DFT results

crystal  space group  method  total magnetic moment per atom [μ_B/atom]
NaBBr4  P21/m  r2SCAN+rVV10  0.00
ScZrSi₃  Pmmn  r²SCAN  0.00
V6Si5  Ibam  r²SCAN  0.12
KLuZrSe₄  P2/m  r²SCAN  0.00
CaPdSi₃  Cmm2  r²SCAN  0.00
KZnAuCl4  C2  r2SCAN+rVV10  0.00
Na₅LaW₄O₁₆  I4₁/a  r²SCAN  0.00
Na₂CdZnF₆  R-3  r²SCAN  0.00